Calculated properties

PbMgCs2Cl6 in Fm-3m was studied in r²SCAN50, where its calculated lowest direct band-gap energy E_dir equals 7.733 eV.

Within HSE06 hybrid DFT, Ca2CuInS4 in I-42m is found to have a calculated lowest direct band-gap energy E_dir of 2.271 eV.